We ran vdW-DF-cx on triclinic C12H36Cl12O6S6Tc3 in P-1 and found that its volume is 13.4 Å^3/atom.